Ti5CuAl4 in #83, (130) facet; DFT-r2SCAN; work function Φ 3.94 eV
Hf3V2Si3 in #193, (0001) facet; DFT-r2SCAN; work function Φ 3.76 eV
HfTi2B6 in #166, (11-23) facet; DFT-r2SCAN; work function Φ 4.36 eV
CaCu2Ga2 in #139, (105) facet; DFT-r2SCAN; work function Φ 3.58 eV
ScZrCo2Si2 in #11, (10-1) facet; DFT-r2SCAN; work function Φ 3.38 eV
C40 niobium disilicide, (10-13) facet; DFT-r2SCAN; work function Φ 4.63 eV [lab value: NbSi2 (P6222): work function 4.34 eV]
ErZrNi in Pnma, (010) surface, no spin; r2SCAN+rVV10; work function Φ 3.62 eV
Pt9As8 in #225, (110) facet; r2SCAN+rVV10; work function Φ 4.85 eV